DFT results

1. hcp lead, at the r2SCAN equilibrium geometry: PBEsol + Boltzmann transport with a constant mean free path (remark: the same calculation in r2SCAN missed its lab check; a component's sign depends on the scattering that is assumed) ordinary Hall coefficient R_0 at 295 K in a weak field parallel to a (negative for electron-like carriers) 0.101 ×10⁻¹⁰ m³/C, low-field ordinary Hall coeff. (295 K, B ∥ c, n-type negative) 0.853 ×10⁻¹⁰ m³/C, direction-averaged ordinary low-field Hall coefficient R_H at 295 K (negative for electrons) 0.352 ×10⁻¹⁰ m³/C
2. gas-phase dissociative electron attachment e⁻ + InH2(SiMe3) → InH2 + SiMe3⁻: PBE0-D3(BJ)//ωB97X-D3(BJ) (remark: not checked against measurements) thermodynamic threshold (T = 0 K) 1.87 eV
3. a-SiO2 with a surface OH coverage of 4.1 per nm², reaction [C4H10O2Si]H* + Hf(NMe2)4 → [C4H10O2Si]Hf(NMe2)3* + HNMe2 (Hf(NMe2)4 = tetrakis(dimethylamido)hafnium) at a full inhibitor layer of butyltrihydroxysilane (bound by Si(nBu)(OH)3 + H* → SiC4H11O2* + H2O; 2.8 per nm²), A = 1.45 nm² per cell: ωB97M-V//r²SCAN+rVV10 (remark: not checked against measurements; one patch of a glass that a learned potential made; the slab has a lower form) reaction energy to the adsorbed products, relative to the separated reactants -2.29 eV, ΔE_rxn (separated reactants → separated products) -1.49 eV
4. gaseous YH3, name: yttrium trihydride: ωB97M-V//ωB97X-D3(BJ) H 1s contribution to the hole orbital after ionisation without geometry relaxation 77 %, Y 4d contribution to the hole orbital after ionisation without geometry relaxation 16 %, fraction of the vertically ionized orbital outside the occupied free-atom shells 6 %, RMS radius of the orbital vacated by vertical ionization 1.9 angstrom
5. clean C54-TiSi2(001), tetrakis(dimethylamido)hafnium adsorbed on a full inhibitor layer of (dimethylamino)trimethylsilane (bound by SiMe3(NMe2) → SiC3H9* + C2H6N*; 1.3 per nm²), 1.57 nm² surface unit cell, gas-phase pressure of 10 Pa: transition-state theory on rev-vdW-DF2//r²SCAN+rVV10 (remark: not checked against measurements; the slab has a lower form; with estimated vibrations) common logarithm of the fraction of sites occupied by the intact molecule at equilibrium at 250 °C, disregarding reactions -10.0
6. three-step thermal ALD of Ru on the Ru(0001) surface with sequential Ru(CO)5, O3 and H2 exposures, doses: 10 Pa for 2 s then 100 Pa for 10 s then 100 Pa for 10 s, with 5 s purges: a mean-field microkinetic model on optB88-vdW//rev-vdW-DF2 (worse than guessing on published processes) (remark: this model missed its lab check; the model has no sink for the precursor's carbon, so any that stays limits growth; unlimited, CVD-like growth from an endless supply of gas) net number of Ru atoms deposited per unit area per cycle at 100 °C 11 atoms/nm², net number of Ru atoms deposited per unit area per cycle at 200 °C 5600 atoms/nm²
7. aq. reaction producing SiF2(OH)(GeH3) + H2 from SiHF2(GeH3) + H2O, 1 M in pure H2O, no dissociation, no explicit solvent waters: r²SCAN-D4/SMD//B3LYP-D4 (remark: checked against only a few measurements) ΔG_rxn at 25 °C -100.0 kJ mol⁻¹
8. Mo(C6H6)2(NH3)/β-Mo2N(001) (mixed Mo/N termination): rev-vdW-DF2 (remark: this method missed its lab check) formation energy referenced to solid Mo and gas-phase CH4, NH3 and H2 9.06 eV
9. Zr in P63/mmc, interstitial O, under 1 bar of O2, if no compound forms: r²SCAN+rVV10 on rescaled r²SCAN geometries (remark: the same calculation in r2SCAN missed its lab check on heats of solution; beyond the dilute limit, so only a formal value) common logarithm of the equilibrium O-to-host atom ratio in solid solution at 100 °C 78.5, common logarithm of the equilibrium O-to-host atom ratio in solid solution at 400 °C 41.5, common logarithm of the equilibrium O-to-host atom ratio in solid solution at 800 °C 24.4
10. (001)-oriented freestanding β-Ga2O3 (C2/m) film 6 cation layers thick, orientation referred to a 12.2 Å × 3.0 Å × 5.8 Å cell, 2×1 periodic cell, after adsorption of 2 HCl per 37 Å² on each face: LDA on r²SCAN+rVV10 geometries (remark: not checked against measurements; sensitive to the arrangement of H) magnitude of the vacuum-level offset between the two faces 0.00 eV
11. asymmetrical tilt grain boundary Σ3 (110)/(114), rotation axis [1-10], in fcc Au: PBEsol with spin–orbit coupling + Landauer transport (remark: the same calculation in r2SCAN missed its lab check) resistance-area product 0.165 fΩ m², average electron reflection coefficient, incident from the (110) grain 13.8 %, average electron reflection coefficient, incident from the (114) grain 11.8 %, Landauer conductance per unit area 0.7745 ×10¹⁵ S/m²
12. m-ZrO2(-111) fluorinated to 18.0 F per nm², reaction Zr* + 4 F* + H2(g) → Zr vacancy + ZrHF3(g) + HF(g) at a top Zr atom (originally bonded to already come out onto the surface, 6.4 Å from its site, and has 6 F), after surface restructuring, in a cell of 1.33 nm²: r²SCAN+rVV10 (remark: this method missed its lab check on which materials etch; the surface has many rebuilt forms, and lower ones may exist; the surface is metastable, as it has a lower form) overall reaction energy per atom removed 4.78 eV
13. clean Cu(111), reaction [C6H6N]* + HfCp(NMe2)3 → NMe2* + [C6H6N]Hf(C5H5)(NMe2)2 (HfCp(NMe2)3 = (cyclopentadienyl)tris(dimethylamido)hafnium) at a full inhibitor layer of aniline (bound by aniline → C6H6N* + ½ H2; 5.4 per nm²), 1.48 nm² surface unit cell, gas-phase pressure of 10 Pa: transition-state theory on rev-vdW-DF2//r²SCAN+rVV10 (remark: not checked against measurements; a surface atom is drawn up, over an unknown barrier; an inhibitor lifts off the surface, over an unknown barrier; from a constrained structure, not a true saddle; the final products' energy is unknown; with estimated vibrations) base-10 logarithm of the per-site net rate in s⁻¹ at 150 °C, assuming no competing reactions -28.3, base-10 logarithm of the per-site net rate in s⁻¹ at 250 °C, assuming no competing reactions -23.4, base-10 logarithm of the per-site net rate in s⁻¹ at 350 °C, assuming no competing reactions -20.0
14. amorphous-phase InGaZnO4, O atom (bonded to 2 In, 1 Ga and 1 Zn; 3.29 Å from the defect) at interstitial H (charge -1; as H on metal; nearest metals In at 1.8 Å, In at 1.9 Å, Ga at 3.1 Å, Ga at 3.2 Å and Zn at 3.4 Å): LAK on r²SCAN geometries (remark: such values missed their lab check; a learned potential made the glass; usually not the lowest form at this charge; includes a lasting rearrangement of the glass) C_Q(¹⁷O) 1.92 MHz
15. clean Si(001)-(2×1) surface, band of the Si-O stretch of OH bonded to Si (mixed with the bend of OH bonded to Si; the lower in wavenumber of 2 such; one mode per cell) at the reacting site after the step H2O(g) → OH* + H* (at the two atoms of one dimer (bare Si and bare Si)), in-plane cell area of 2.4 nm²: r²SCAN+rVV10 (remark: the product may have lower forms) bond length averaged over the stretching bonds 1.656 angstrom, Cartesian spring constant between the bonded atoms along the internuclear axis 24.7 eV/Å², relative contribution of the named vibration to the band 49 %
16. HfCl4* on diamond(100)-2×1 with singly H-terminated dimer atoms, undissociated, 0.99 molecules/nm²: r²SCAN+rVV10 net atoms-in-molecules (Bader) charge on the adsorbate -0.01 e, adsorption-induced change in vacuum level, ΔE_vac 0.04 eV
17. WF3 + Cl⁻ channel of DEA to gaseous WF3Cl: PBE0-D3(BJ)//ωB97X-D3(BJ) (remark: not checked against measurements; a ground state's spin is unsure) thermodynamic threshold (T = 0 K) 0.19 eV
18. Li2IrIn in #216, at the r2SCAN equilibrium geometry: r²SCAN + Boltzmann transport with a constant mean free path (remark: this method missed its lab check; the mean Hall coefficient's sign depends on the scattering that is assumed; the bands' parts of the mean Hall coefficient nearly cancel, so unequal scattering could change even its sign) ordinary R_H (295 K, B → 0) -0.570 ×10⁻¹⁰ m³/C
19. a-GaZnO (Ga:Zn = 1:2), Ga atom (neighbours O at 1.79, 1.81, 1.85 and 1.91 Å; nearest metal Zn at 2.78 Å; 3.56 Å from the defect) at an O vacancy (charge +1; the missing O was bonded to 2 Ga and 2 Zn; nearest metals Ga at 1.7 Å, Zn at 2.4 Å, Zn at 2.7 Å, Ga at 2.9 Å and Zn at 3.3 Å): HSE06 on r²SCAN geometries (remark: not checked against measurements; a learned potential made the glass; it may ionize in a larger cell; this method's Ga and In couplings were 30 to 70% too small in two measured radicals; the isotropic part lacks core polarization; this form is never the stable one in HSE06) isotropic hyperfine coupling a_iso of gallium-69 27.8 MHz, ⁶⁹Ga principal hyperfine coupling (smallest in magnitude) 25.8 MHz, intermediate-magnitude principal value of the ⁶⁹Ga hyperfine tensor 26.6 MHz, largest-magnitude principal value of the ⁶⁹Ga hyperfine tensor 30.9 MHz
20. rutile-based superlattice of TiO2 and HfO2 layered parallel to the (110) plane, alternating 1 and 1 cation layers, stress-free, space group Pm, axes of the ideal rutile cell with a ≤ b: DFT (LDA) (remark: the same calculation in r2SCAN+rVV10 missed its lab check; the cell is polar, so this may be a frozen ferroelectric's response; undoped rutile TiO2 comes out much too soft) soft-mode wavenumber along a 177 cm^-1, frequency of the soft mode polarized along b 177 cm^-1, soft TO mode frequency for E ∥ c 71 cm^-1, fraction of the a-axis ionic permittivity due to the soft mode 0.45, Δε_soft/ε_ion along b 0.45, fractional soft-mode contribution to ε_ion along c 0.22
21. the gas-phase abstraction Pt(MeCp)(CH3)3 + H → Pt(cyclo[C(CH2)CHCHCHCH])(CH3)3 + H2: ωB97M-V//ωB97X-D3(BJ) (remark: this method missed its lab check on transition metals' reaction enthalpies) ΔH_r(T = 298 K) -44.1 kJ mol⁻¹, Δ_rG(100 °C, 1 bar) -49.1 kJ mol⁻¹, Δ_rG(200 °C, 1 bar) -51.2 kJ mol⁻¹, Δ_rG(300 °C, 1 bar) -53.5 kJ mol⁻¹, Δ_rG(400 °C, 1 bar) -56.0 kJ mol⁻¹
22. amorphous Si3N4 with 4.3 NH2 and 4.3 NH per nm², reaction [C7H5O2]* + HfCl4 → Cl* + [C7H5O2]HfCl3 at a full inhibitor layer of benzoic acid (bound by PhCOOH + NH2* → C7H5O2* + NH3; 4.3 per nm²), 1.16 nm² cell: ωB97M-V//r²SCAN+rVV10 (remark: not checked against measurements; a higher saddle may lie on the way; its edge-sharing tetrahedra may be unusually reactive; one patch of a glass that a learned potential made; the slab has a lower form) apparent barrier (transition state vs. separated reactants) 2.04 eV, E_a from the adsorbed state 2.52 eV
23. ferroelectric LiNbO3 in R3c, interstitial Ti: DFT-r2SCAN (remark: this charge state isn't settled) Q_Bader(Ti), q = +2 1.98 e
24. F⁻ + BF2(NH3)⁺ ion-pair channel of gas-phase BF3(NH3) under electron impact: r²SCAN-D4//ωB97X-D3(BJ) (remark: not checked against measurements; a structure keeps a stray imaginary mode) thermodynamic threshold (T = 0 K) 9.40 eV